Simulation summary

Formula; System; Functional; Remark; Result
reaction 2 Ir(acac)3(g) + 9 Al(N(CH3)2)3(g) → Ir2Al9(s) + 15 CH3NCH2(g) + 12 C2H4(g) + 12 HCN(g) + 12 CO(g) + 45/2 H2(g) + 6 CH4(g); acac: acetylacetonate; rev-vdW-DF2; this method missed its lab check, putting depositions too far uphill; "electronic energy change of the reaction, ΔE 61.36 eV; reaction free energy ΔG(T = 200 °C, pi = 1 bar for each gas) 3.51 eV; reaction free energy ΔG(T = 300 °C, pi = 1 bar for each gas) -6.68 eV; reaction free energy ΔG(T = 400 °C, pi = 1 bar for each gas) -16.86 eV"
elementary step cyclo[C(CHCH2)CHCHCHCH]* + O* -> cyclo[C(CHCH)CHCHCHCH]* + OH* on the Ru(0001) surface; -; rev-vdW-DF2; not checked against measurements; reaction energy with each species adsorbed separately 0.55 eV
hydroxylated α-Al2O3(0001) (15.3 bridging OH/nm²); Mg atom (bonded to 5 C, and to 2 O of the surface) of intact adsorbed MgCp2, surface coverage 0.73 nm⁻²; PBEsol ΔSCF on r²SCAN+rVV10 geometries; "its lab check passed, but had no case like this; partly dissociated, with a bond stretched by over 18%; its calibration, in a metal, may not carry over"; Mg 2p3/2 XPS peak position on a binding-energy scale zeroed at the adsorbate-free surface's vacuum level and calibrated with one measured line 54.94 eV
amorphous InGaZnO4 with a low mass density of 5.24 g cm⁻³; "In atom (bonded to 5 O; 3.57 Å from the defect) at an O vacancy holding one H (charge -1; as H on metal; the missing O was bonded to 1 In, 1 Ga and 1 Zn; nearest metals Zn at 1.6 Å, Ga at 2.1 Å, In at 2.7 Å, In at 3.6 Å and In at 3.7 Å)"; LAK on r²SCAN geometries; "such values missed their lab check, which had only other elements; a learned potential made the glass; metals trap two of the electrons, and in HSE06 such forms are almost never as stable as charge +1; includes a lasting rearrangement of the glass; the sign means little, as η is near 1"; quadrupole coupling constant C_Q of ¹¹⁵In -154 MHz
cleavage of the Si–Br bond by water, assisted by HF, in the SiH2(SiH3)–Br cluster model of halogen-etched silicon in aqueous solution; extra explicit waters: 3, etchant: 1 M, mechanism: associative; r²SCAN-D4/SMD//B3LYP-D4; "this method missed its lab check; the change with temperature is unreliable; rough, as its top isn't a saddle"; log10 k (Eyring, per bond, k in s⁻¹, 80 °C, 1 M etchant) 6.5
wurtzite Al0.75Sc0.25N with 8.33% B on the cation sublattice; film orientation (0001), +1% biaxial strain, Al32Sc12B4N48 simulation cell, one quasi-random structure; DFT-PBEsol; not checked against measurements; "lattice parameter a 3.243 angstrom; c-axis lattice constant 4.894 angstrom"
Sc-doped polar orthorhombic Hf0.5Zr0.5O2 (Pca2₁) with Sc on 6.25% of cation sites and charge-compensating vacancies on 1.56% of O sites; (111)-oriented film at -3% epitaxial strain, biaxial, one Hf15Zr15Sc2O63 special quasirandom structure, uniform switching through the Pbcm phase, oxygen ions passing through the cation planes; r²SCAN+rVV10; "this method missed its lab check; real films switch at far lower fields"; "forward intrinsic coercive field (maximum-slope estimate from the switching path) 16.4 MV/cm; intrinsic switching field from the maximum slope of the energy path, backward 15.1 MV/cm"
wz-CoO(0001) with 5.7 bridging OH nm⁻², as a model of the native oxide on cobalt; "reaction HfCl4 → HfCl3* + Cl* at a full inhibitor layer of acetic acid (bound by AcOH + OH* → C2H3O2* + H2O; 5.7 per nm²), less one molecule per cell,, slab cell with a surface area of 1.40 nm²"; optB88-vdW//r²SCAN+rVV10; "not checked against measurements; from a constrained structure, not a true saddle; this method nearly closes the oxide's gap"; "ETS relative to the separated reactants -1.62 eV; activation barrier relative to the adsorbed state 0.45 eV; shift of the transition-state energy by the inhibitor, inhibited less uninhibited surface, each at its best site 0.93 eV"
P42/nmc-phase HfO2 whose cation sites are 6.25% La and whose O sites are 1.56% vacant, the vacancies compensating the dopant; in-plane cell vectors of the polar phase's (111) plane scaled by -1% biaxial strain, own orientation of lowest energy, one special quasi-random Hf30La2O63 cell; DFT (LDA); "not checked against measurements; the tetragonal cell is distorted, and is tetragonal only on average"; "smallest of the three pseudocubic lattice parameters 5.052 angstrom; intermediate pseudocubic lattice parameter 5.060 angstrom; longest pseudocubic lattice constant 5.094 angstrom"
gaseous Zr(SH)2⁻; doublet, anion of: bis(sulfanyl)zirconium; ωB97X-D3(BJ); -; "ZPVE 0.432 eV; harmonic wavenumber of the lowest-frequency vibration 65 cm-1; max. harmonic vib. freq. 2417 cm-1"
P-doped SnO2 (P42/mnm, 6.25% of Sn sites substituted, 1.7×10²¹ cm⁻³); neutral dopants on a regular lattice, r2SCAN cell of the dopant-free crystal; DFT (r2SCAN); the same calculation in HSE06 missed its lab check; optical effective mass change with SOC relative to the value without SOC (undoped host, rigid bands, equal electron count) 0.0 %
an isolated pair of neutral Si and Re atoms; lowest electronic state found, head-on collision, by centre-of-mass energy; scalar-relativistic LDA; not checked against measurements; "apsis of the collision at 300 eV 0.795 angstrom; apsis of the collision at 1000 eV 0.564 angstrom; apsis of the collision at 3000 eV 0.3951 angstrom"